DFT results

At the r2SCAN meta-GGA level, a neutral vacancy on the Si sublattice (site 5 of 6) in Si2CGe (Pmm2, #25) (48 atoms per supercell, pure elements as reference) shows an energy of formation of -0.38 eV.
At the DFT-LDA level, a neutral vacancy on the K sublattice in RbKAuSb (Ama2, #40) (32 atoms per supercell, pure elements as reference) (remark: doubtful: it includes the strain energy of another functional's geometry) shows an energy of formation of 1.53 eV.
According to SevenNet-0 (machine-learned potential), a neutral In vacancy (next to 2 As and 2 P) in In3PAsSb (P-4m2) (24-atom cell, from the pure elements) has an energy of formation of 2.56 eV.
According to HSE06 hybrid DFT, PdCuIn4 (100) (I422, #97) (13.2 Å thick film) has a density of states within about 0.2 eV of the Fermi energy of 0.381 states/eV per atom.
At the r2SCAN+rVV10 level, WInO4 (010) (Cmmm, #65) (3.5 Å thick film) shows a density of states within about 0.2 eV of the Fermi energy of 0.604 states/eV per atom.
According to MACE-MPA-0 (machine-learned potential), a neutral vacancy on the K sublattice (next to 4 Bi, 3 K, 3 Na and 1 Rb) in ordered Rb0.5K1.5NaBi (P3m1, #156) (32 atoms per supercell, pure elements as reference) has an energy of formation of 0.58 eV.
At the HSE06 hybrid DFT level, Fe4IrAl5 (110) (P4/mmm, #123) (4.1 Å thick film) shows a density of states within about 0.2 eV of the Fermi energy of 0.211 states/eV per atom and a largest local magnetic moment (spin contribution) of 3.083 Bohr magnetons.
At the r2SCAN+rVV10 level, a 2D form of ordered Sn0.5Ge0.5SSe (P21/m, #11) (1-layer) (remark: doubtful) shows a valence band maximum below the vacuum level of 6.47 eV.
According to DFT (PBEsol), WCo2Pt (I-4m2, #119) has a density of states within about 0.2 eV of the Fermi energy of 0.998 states/eV per atom, a mean Fermi speed of 2.442 10⁵ m/s, a spin polarization around the Fermi energy of -42.30 %, a modulus of rigidity (Hill average) of 135.4 GPa, a Young's modulus E in the Hill approximation of 352.7 GPa and an elastic modulus C11 of 397.8 GPa.
According to DFT (PBEsol), Ag on the Cu site in CaNi3CuB (P6/mmm, #191) (1 in every 6 substituted) has a density of states within about 0.4 eV of the Fermi energy of 0.376 states/eV per atom.
At the optB88-vdW level, a 2D form of TiSe2 (R-3m, #166) (3 ML) shows a density of states within about 0.2 eV of the Fermi energy of 0.290 states/eV per atom.
At the SevenNet-0 (machine-learned potential) level, Rh2PdSi2 (P4/mbm, #127) shows an elastic modulus C44 of 30.22 GPa, a Voigt-Reuss-Hill Poisson ratio ν_VRH of 0.421, a vL (polycrystal) of 5.332 km/s, a shear sound speed (polycrystalline) of 1.972 km/s and a θD from elastic constants of 278.2 K.
According to SevenNet-l3i5 (machine-learned potential), Ti2NbRu3 (P4/mmm, #123) has an E_f of -0.60 eV per atom.
According to DFT (PBEsol), half-Heusler CePtBi (110) (9.6 Å thick film) has a mean nearest-neighbour distance of 2.816 Å, a vertical distance between the film's topmost and bottommost nuclei of 7.462 Å and a shortest nearest-neighbor distance of 2.713 Å.
According to DFT (PBEsol), the (0001) surface of AuAl (P63/mcm) (9.5 Å film) has a surface formation energy of 1.07 J/m^2.
According to r2SCAN meta-GGA, a thin (110)-oriented layer of ZrAu2 (approx. thickness 10 Å, Cd instead of the outermost Au) has a density of states within about 0.2 eV of the Fermi energy of 0.802 states/eV per atom.
According to vdW-DF3-opt2, Mg2PtGaO6 (R3) has a density of states within about 0.4 eV of the Fermi energy of 0.440 states/eV per atom.
According to SOGGA, Se on the As site in ordered ScAs0.25Sb0.75 (Cmmm, #65) (1 in every 4 substituted) (remark: doubtful: it includes the strain energy of another functional's geometry) has a substitution energy of -0.83 eV.
According to MS0, Hg on the Ag site in Ag2MnF5 (C2/c, #15) (1 in every 8 substituted) has a net spin magnetic moment per cell of 1 Bohr magnetons and a largest local magnetic moment (spin contribution) of 3.684 Bohr magnetons.
At the HSE12s level, D019 Ni3In (0001) (8.3 Å thick film) shows a density of states within about 0.2 eV of the Fermi energy of 0.263 states/eV per atom, a spin polarization around the Fermi energy of -13.88 % and a largest local magnetic moment (spin contribution) of 0.988 Bohr magnetons.
According to r2SCAN meta-GGA, Pd on the Rh site (site 3 of 3) in ordered W0.2Mo0.8Rh (P4/mmm, #123) (10% Pd doping) has a lattice constant a of 2.726 Å, a lattice constant c of 19.60 Å, an average distance from the dopant site to its 12 nearest neighbors of 2.760 Å and a change in cell volume per atom of 0.297 %.
At the HSE06 hybrid DFT level, Ca2CdAs2 (110) (Cmc21, #36) (12.4 Å thick film) shows a valence band maximum below the vacuum level of 3.55 eV.
According to HSE06 hybrid DFT, Hf on the Pd site in Pd2In3 (P-3m1, #164) (1 in every 12 substituted) (remark: doubtful) has a substitution energy of 2.51 eV.
According to HSE06 hybrid DFT, Ni5Al3 (Cmmm, #65) (remark: doubtful: it includes the strain energy of another functional's geometry) has an E_f of -0.59 eV per atom.